Simulation summary

crystal, theory, remark, Allen-Feldman thermal conductivity (100 K) [W/(m K)], Allen-Feldman thermal conductivity (150 K) [W/(m K)], Allen-Feldman thermal conductivity (200 K) [W/(m K)], Allen-Feldman thermal conductivity (250 K) [W/(m K)], Allen-Feldman thermal conductivity (400 K) [W/(m K)], Allen-Feldman thermal conductivity (500 K) [W/(m K)]
"boron-carbon glass (54 at.% B and 46 at.% C, mass density 1.868 g cm⁻³)", r2SCAN+rVV10, a learned potential made the glass; this method failed its lab check; its conductivities tend to be low, 0.396, 0.699, 0.983, 1.22, 1.69, 1.86
amorphous Si73Al27 oxynitride with 63% N, r2SCAN+rVV10, a learned potential made the glass; this method failed its lab check; its conductivities tend to be low, 0.493, 0.793, 1.02, 1.20, 1.50, 1.61